HfF4 adsorbed on bare W(110) (coverage 0.88 per nm², intact) was studied in vdW-DF2, where its shortest bond length between an Hf atom of the adsorbate and an W atom of the surface equals 2.87 Å. Within rev-vdW-DF2, HfCl₄ on pristine WC(0001) with an outermost W layer (non-dissociative adsorption, θ = 1.14 nm⁻²) (remark: partly dissociated, with a bond stretched by over 18%; at best metastable, as a reacted form is lower in r2SCAN+rVV10) is found to have a shortest bond length between an Hf atom of the adsorbate and an W atom of the surface of 2.83 Å.